Calculated properties

Formula  Symmetry  Case  Theory  Remark  Result
additional O adatom on Mo(110) already carrying 4.6 O atoms/nm²  -  1.75 nm² cell  optB88-vdW//rev-vdW-DF2  the same calculation in rev-vdW-DF2 missed its lab check on clean surfaces  formation energy (against H2O(g) and H2(g)) -1.73 eV
amorphous oxide with a metal composition of In:Ga:Zn = 2:1:2  -  O atom (bonded to 1 In and 3 Zn; 2.84 Å from the defect) at interstitial H (charge -1; as a hydroxyl; nearest metals In at 2.6 Å, In at 2.6 Å, Zn at 2.7 Å, Zn at 2.8 Å and Zn at 3.0 Å)  r2SCAN  such values missed their lab check; a learned potential made the glass; it may ionize in a larger cell; metals trap two of the electrons, and in HSE06 such forms are almost never as stable as charge +1; includes a lasting rearrangement of the glass  quadrupole coupling C_Q of ¹⁷O -3.06 MHz; field-gradient asymmetry η 0.20
wz-GaN:Be,Si with 25% Be and 25% Si as percentages of all cation sites  -  stress-free, one quasi-random Ga24Be12Si12N48 cell, single domain  r2SCAN+rVV10  this method missed its lab check  piezoelectric constant d33 1.6 pm/V; piezoelectric constant d31 -0.8 pm/V; piezoelectric constant d15 -1.3 pm/V; piezoelectric constant d33,f of a clamped film (along c) 1.26 pm/V
gaseous AlBr  -  name: aluminium monobromide  ωB97M-V//ωB97X-D3(BJ)  -  Al 3s share of the orbital emptied by vertical ionization 54 %; Br 4p share of the orbital emptied by vertical ionization 30 %; Al 3p share of the orbital emptied by vertical ionization 13 %; root-mean-square radius of the orbital emptied by vertical ionization 1.9 Å
clean W(110)  -  C atom (in C6H17N3Si; bonded to 2 H and N, and to 3 W of the surface) of reacted SiH(NMe2)3 (split into C6H18N3Si (on W) and H (on W)), coverage 0.88 per nm²  RPBE ΔSCF on r2SCAN+rVV10 geometries  not checked against measurements; other products may be lower  core-level C 1s binding-energy shift (relative to C bonded to 3 H and N in gaseous SiH(NMe2)3, after adding the adsorbate-free surface's work function) -0.92 eV
2×2 adatom structure of clean Si(111)  -  neutral Ga atom on Si's site, 1.54 nm² cell  RPBE//r2SCAN+rVV10  r2SCAN+rVV10 missed its lab check; the reference has a trapped carrier, so it depends on that one's depth  segregation energy from the sixth atomic layer to an adatom's place (negative if favourable) -1.13 eV; segregation energy from the sixth atomic layer to the top atomic layer (a site that bears an adatom) (negative if favourable) -0.67 eV; segregation energy from the sixth atomic layer to the top atomic layer (a threefold site) (negative if favourable) -0.68 eV; segregation energy from the sixth atomic layer to the second atomic layer (negative if favourable) -0.38 eV; segregation energy from the sixth atomic layer to the third atomic layer (negative if favourable) -0.29 eV
a-In-Ga-O (cation ratio In:Ga = 1:2)  -  In atom (neighbours O at 2.08, 2.14, 2.20, 2.30 and 2.57 Å; H at 1.77 Å; nearest metal Ga at 3.05 Å; 1.77 Å from the defect) at an O vacancy holding one H (charge -1; as H on metal; the missing O was bonded to 4 In; nearest metals In at 2.0 Å, In at 2.1 Å, In at 2.2 Å, In at 2.8 Å and Ga at 3.3 Å)  LAK on r2SCAN geometries  such values missed their lab check, which had only other elements; a learned potential made the glass; metals trap two of the electrons, and in HSE06 such forms are almost never as stable as charge +1  quadrupole coupling C_Q of ¹¹⁵In -301 MHz; field-gradient asymmetry η 0.57
reaction Ni(EtCp)2* + O* → Ni(cyclo[C(CHCH3)CHCHCHCH])(EtCp)* + OH* on Ni(111)  -  -  harmonic transition-state theory on rev-vdW-DF2  this method missed its lab check on barriers; the barrier may be too low, as DFT didn't follow the whole path  log10 of the forward rate constant in s⁻¹ (200 °C, per site at unit coverages) 4.2; log10 of the forward rate constant in s⁻¹ (300 °C, per site at unit coverages) 5.7; log10 of the forward rate constant in s⁻¹ (400 °C, per site at unit coverages) 6.8; log10 of the backward rate constant in s⁻¹ (300 °C, per site at unit coverages) -7.7
layered hexagonal (held flat) AlN with Lu on 16.7% of the cation sites  -  clamped to the wurtzite phase's (0001) plane at -1% biaxial strain, one quasi-random Al40Lu8N48 cell  r2SCAN+rVV10  the same calculation in HSE06 missed its lab check  calculated band gap (counting any defect levels) 2.66 eV
fluorite-type CoSi2  Fm-3m, #225  defect pair of substitutional In on the Co site and the Co vacancy, in the lowest form on its migration path  RPBE  not checked against measurements  relaxation volume 13.0 Å³
AlN:In (layered hexagonal, planarity enforced, 8.33% of cation sites, adjacent (0001) planes filled sequentially)  -  stress-free, Al44In4N48 cell  r2SCAN+rVV10  -  effective coordination number of Al 4.6; mean bond length of Al 1.952 Å; effective coordination number of In 4.7; mean bond length of In 2.102 Å; effective coordination number of N 4.5; mean bond length of N 1.961 Å
a-HfO2 slab with 6.7 surface OH per nm²  -  (cyclopentadienyl)tris(dimethylamido)hafnium adsorbed on a full inhibitor layer of butanethiol (bound by BuSH + OH* → C4H9S* + H2O; 3.3 per nm²), less one molecule per cell,, 1.19 nm² cell, gas at 10 Pa  transition-state theory on HSE06-D3(BJ)//r2SCAN+rVV10  not checked against measurements; one patch of a glass that a learned potential made; with estimated vibrations  log10 of the equilibrium fractional coverage by the intact molecule, ignoring reactions (250 °C) -7.4
NH2 adsorbed on hydroxylated monoclinic ZrO2(-111), with 4.5 bridging OH per nm²  -  coverage 0.75 per nm², intact  r2SCAN+rVV10  -  deformation energy of the surface 0.17 eV; deformation energy of the adsorbate 0.01 eV; interaction energy of the deformed adsorbate and surface -1.25 eV; nonlocal dispersion term of the adsorption energy -0.15 eV; zero-point energy change on adsorption 0.14 eV; highest harmonic wavenumber of the adsorbate 3510 cm-1
gas-phase reaction Mo(NtBu)2(NMe2)2 + HF → Mo(NtBu)2F(NMe2) + HNMe2  -  -  transition-state theory on r2SCAN-D4//PBE0-D3(BJ)  not checked against measurements; the reactants first form a complex; the barrier from the reactants' complex may be much higher  log10 of the rate per molecule in s⁻¹ under 100 Pa of the co-reactant (200 °C) 6.2; log10 of the rate per molecule in s⁻¹ under 100 Pa of the co-reactant (300 °C) 5.5; log10 of the rate per molecule in s⁻¹ under 100 Pa of the co-reactant (400 °C) 5.1
MgO  Fm-3m  vacancy of Mg next to interstitial H, charge -1, atom: Mg with 6 O at 1.99 to 2.11 Å, 4.2 Å from the defect  r2SCAN  -  Bader charge of Mg (ground state) 1.66 e; change in the Bader charge of Mg (from the perfect crystal) -0.01 e
tetragonal Si2W  -  -  TASK  not checked against measurements  ballistic conductance per area (across the (001) plane) 0.125 ×10¹⁵ S/m²; ballistic conductance per area (across the (100) plane) 0.124 ×10¹⁵ S/m²; ballistic conductance per area (across the (110) plane) 0.127 ×10¹⁵ S/m²; ballistic conductance per area (across the (101) plane) 0.138 ×10¹⁵ S/m²; ballistic conductance per area (across the (111) plane) 0.133 ×10¹⁵ S/m²; ballistic conductance per area (mean over all planes) 0.138 ×10¹⁵ S/m²